compound	system	method	remark	result
β-Si3N4(0001) with 6.0 OH and 6.0 NH per nm², after replacing 2.0 OH per nm² by F	1.50 nm² cell	r2SCAN+rVV10	from a provisional projection; the starting surface has a lower form	mean ICOHP of the intact back bonds to N before the modification (surface Si bonded to 1 F of the added atoms) -8.18 eV; mean ICOHP of the intact back bonds to N after the modification (surface Si bonded to 1 F of the added atoms) -8.36 eV
initially bare AlN(10-10), after adsorbing 6.5 Cl per nm²	0.93 nm² cell	r2SCAN+rVV10	a rebuilt layer, which a real surface needn't reach; from a provisional projection	mean ICOHP of the intact back bonds to N before the modification (surface Al bonded to 1 Cl of the added atoms) -5.94 eV; mean ICOHP of the intact back bonds to N after the modification (surface Al bonded to 1 Cl of the added atoms) -5.68 eV